Calculated properties

MACE-MPA-0 (machine-learned potential) run on MgAg₆Zn (P4/mmm), neutral vacant Ag site (Va_Ag) (next to 8 Ag and 4 Zn), 32-atom cell, from the pure elements finished: formation energy E_f = 0.64 eV